1. wurtzite CdSe [P63mc], interstitial Cl: r²SCAN+rVV10 nearest-neighbour distance dNN of Cl (neighbour: Cd), charge -1 2.67 Å